crystal  space group  method  result
TiZrCSe  P-6m2, #187  DFT (r2SCAN)  imaginary dielectric function ε_2 (interband only) at 0.5 eV 45; imaginary dielectric function ε_2 (interband only) at 0.75 eV 42; imaginary dielectric function ε_2 (interband only) at 1 eV 36; imaginary dielectric function ε_2 (interband only) at 1.25 eV 26; imaginary dielectric function ε_2 (interband only) at 1.5 eV 19; imaginary dielectric function ε_2 (interband only) at 2 eV 10
ZnAu2Mg  I-4m2, #119  DFT (r2SCAN)  zz component of the Mg electric-field-gradient tensor in its principal axis system 0.73 ×10²¹ V/m²; EFG asymmetry (Mg) 0.00; magnitude of the Mg quadrupole coupling constant 3.51 MHz; highest Mg NQR frequency 1.05 MHz; zz component of the Zn electric-field-gradient tensor in its principal axis system 0.65 ×10²¹ V/m²; EFG asymmetry (Zn) 0.00
Cu4PdPa  F-43m, #216  DFT (r2SCAN)  CIELAB lightness L* 75; a* (CIELAB colour) -1; CIELAB b* -5; CIELAB chroma C* 5
Gd2CaK7B15O30  R32, #155  DFT (r2SCAN)  occupation n_3p per K atom 6.0; occupied K 3p band centre relative to the VBM -11.59 eV; occupation n_5d per Gd atom 1.1; occupied Gd 5d band centre relative to the VBM -2.71 eV; occupation n_4f per Gd atom 7.1; occupied Gd 4f band centre relative to the VBM -1.67 eV
La2Rh4PtB4  Fmmm  DFT (r2SCAN)  ρλ along the worst axis 27.5 ×10⁻¹⁶ Ω m²
Ti4TaMn5  P4/mmm  DFT (r2SCAN)  net magnetization 0.4 μ_B/atom
Pd2HfSr  P4/mmm, #123  DFT (r2SCAN)  formation energy -0.6 eV/atom
Nb3ZrB4  Pmm2, #25  DFT (r2SCAN)  ρλ along the worst axis 29.9 ×10⁻¹⁶ Ω m²
Pb3Bi2Te2Se4  R-3m  r2SCAN+rVV10  electron density-of-states effective mass 0.16 m0; N_c at 300 K 1.6e+18 cm^-3; gap to the next-higher conduction band 0.40 eV; hole effective mass 0.20 m0; m_dh* 0.19 m0; valence band effective density of states N_v at 300 K 2.1e+18 cm^-3
AgZr2C  R-3m, #166  DFT (r2SCAN)  occupation n_4d per Zr atom 2.9; band center ε_4d − E_F of occupied Zr states -2.40 eV; occupation n_4d per Ag atom 9.8; band center ε_4d − E_F of occupied Ag states -4.79 eV; occupation n_2p per C atom 3.3; band center ε_2p − E_F of occupied C states -3.24 eV
PbTlPS4  Pnma, #62  r2SCAN+rVV10  formation energy -0.6 eV/atom
ErTbCF2  P3m1, #156  DFT (r2SCAN)  average volume per atom 14 A^3/atom
InSr  Cmcm, #63  DFT (r2SCAN)  CIELAB lightness L* 79; a* (CIELAB colour) 1; CIELAB b* 1; CIELAB chroma C* 1
Pd3PbNa4O8  C2/m, #12  DFT (r2SCAN)  closest Pd–O contact distance 2.03 Å; closest Pb–O contact distance 2.15 Å; closest Na–O contact distance 2.27 Å
β-Ta  P42/mnm  DFT (r2SCAN)  partial DOS of Ta 5d states at E_F per eV and Ta atom 0.60
titanium(IV) oxide (TiO2)  I4/mmm, #139  DFT (r2SCAN)  occupation n_3d per Ti atom 2.0; occupied Ti 3d band centre relative to the VBM -3.24 eV; occupation n_2p per O atom 4.9; occupied O 2p band centre relative to the VBM -2.48 eV